Computed values

## Ti2TaN3 (P-3m1, trigonal), neutral vacant tantalum site (VTa), simulation box of 48 atoms
PBE results
density of states within about 0.4 eV of the Fermi level: 0.390 states/eV per atom

## MoSn2 (P6222), (0001) surface, 12.3 Å film
LDA results
mean distance to the nearest neighbour: 2.754 Å
distance between the film's outermost nuclei: 10.07 Å
shortest distance between two atoms: 2.652 Å